Computed values

compound	symmetry	functional	remark	bulk elastic modulus [GPa]
Sc2CdO	#166	SevenNet-l3i5 (machine-learned potential)	doubtful: it relaxed to a cell whose proportions differ from the given one's by over 8%	149